According to r2SCAN meta-GGA, fcc Ir Σ5 (310)[001] symmetric tilt grain boundary with Zn segregant (1.07 solute atoms/nm²) (remark: this method missed its lab check) has a min. E$_{seg}$, E(most stable segregation site) − E(most stable site in bulk Ir) of -0.31 eV.